DFT results

formula	case	theory	remark	¹¹⁵In quadrupolar coupling constant C_Q [MHz]	η$_Q$
a-InGaZnO$_4$ at a low density of 4.75 g/cm³	In atom (with a share of the trapped electrons; neighbours O at 2.21, 2.21, 2.24 and 2.29 Å; nearest metal In at 3.14 Å; 1.76 Å from the defect) at an O vacancy (charge 0; the missing O was bonded to 3 In; nearest metals In at 1.8 Å, In at 1.9 Å, In at 2.3 Å, Ga at 3.2 Å and Zn at 3.6 Å)	HSE06 on r2SCAN geometries	such values missed their lab check, which had only other elements; a learned potential made the glass	-123	0.34